First-principles data

Formula, Symmetry, Theory, Enthalpy of formation [eV atom⁻¹]
ordered Hf₀.₅Zr₁.₅MoSi₂, #74, r2SCAN, -0.8